{"compound": "rutile-type ZrO2", "space_group": "P42/mnm", "method": "the relaxation of a second structure type (r2SCAN)", "DFT bandgap difference ΔEg (fluorite minus original phase) [eV]": -0.24, "(V_fluorite − V_initial)/V_initial [%]": -14.6}